compound & symmetry & theory & remark & result & expt. \\
\hline
tetragonal WInBa2O6 & I4/mmm & r²SCAN+U & - & AFM–PM transition temperature T_N 14 K; mean-field critical temperature 34 K; Weiss temperature -37 K; width of the magnon spectrum 18 meV; maximum magnon velocity v_max 11 km s⁻¹ & - \\
monoclinic C12H15ClO3S & C2 & r²SCAN+rVV10 & - & cell volume per atom 9.6 A^3/atom & - \\
monoclinic OsNaBr6 & C2/c & r²SCAN+rVV10 & - & splitting between the top valence band and the next same-spin band 0.00 eV & - \\
monoclinic RhZr4 & Cc & r2SCAN & - & NN Zr–Rh separation 2.72 Å; Zr–Zr nearest-neighbor distance 2.98 Å & - \\
MgZrPd6 & P4/mmm & r2SCAN & - & electronic density of states at the Fermi level N(E_F) 0.64 per eV per atom & - \\
orthorhombic UMnTe3 & Cmcm & r²SCAN+rVV10 & - & bulk resistivity times mean free path along the axis where the product is largest 159 ×10⁻¹⁶ Ω m²; spin polarisation of the current 76 % & - \\
orthorhombic GaCa3Si3 & Imm2 & r2SCAN & - & unscreened Drude plasma energy 2.93 eV; unscreened plasma energy (minimum over polarisation directions) 1.65 eV; lowest bulk plasmon energy 13.30 eV; solar absorptance of an opaque sample 58 %; visible light transmittance of a 10 nm film 40 %; bandwidth of hyperbolic dispersion 0.30 eV & - \\
monoclinic URb2I2Br4 & C2/m & r²SCAN+U & - & U-projected spin moment magnitude from a calculation with spin-orbit coupling 1.86 μB; net μ_spin (SOC) 1.91 μB per formula unit & - \\
cubic ErAgCs2Cl6 & Fm-3m & r²SCAN+rVV10 & 4f levels left out & convex hull distance ΔE_hull 0.0 meV per atom; crystallographic density D_x 4.23 g/cm3 & - \\
tetragonal TlCd3Ba4 & I4/mmm & r2SCAN & - & imaginary dielectric function ε_2 (interband only) at 0.5 eV 58; imaginary dielectric function ε_2 (interband only) at 0.75 eV 39; imaginary dielectric function ε_2 (interband only) at 1 eV 25; imaginary dielectric function ε_2 (interband only) at 1.25 eV 16; imaginary dielectric function ε_2 (interband only) at 1.5 eV 12; imaginary dielectric function ε_2 (interband only) at 2 eV 13 & - \\
B2 EuS & - & r²SCAN+U & - & average spin moment per Eu atom including induced moments 6.99 μB & - \\
α-Al2ZnS4 & - & GW (G₀W₀@r²SCAN) & - & calculated smallest direct gap 4.01 eV; Z factor at the valence band edge 0.79; CBM quasiparticle weight Z 0.82; calculated band-gap energy (incl. SOC) 3.97 eV; calculated SOC-corrected minimum direct gap 3.97 eV & band gap 3.42 eV (spinel) \\
hexagonal Al3MgLa5 & P6_3/mcm & r2SCAN & - & average La Bader charge 0.88 e; average Mg Bader charge 0.44 e; average Al Bader charge -1.60 e & - \\
tetragonal ordered RbCaSb0.5P0.5 & P4mm & r²SCAN+rVV10 & - & convex hull distance ΔE_hull 18 meV per atom; cohesive energy per atom 3.04 eV atom⁻¹; crystallographic density D_x 3.08 g/cm3; energy of formation including the spin-orbit interaction -0.965 eV atom⁻¹ & - \\
orthorhombic PdIrSi2 & Pmc2_1 & r2SCAN & - & formation energy from the elements -0.66 eV atom⁻¹ & - \\
orthorhombic Au2GeBi & Pmmn & r2SCAN & - & cell volume per atom 22.5 A^3/atom & - \\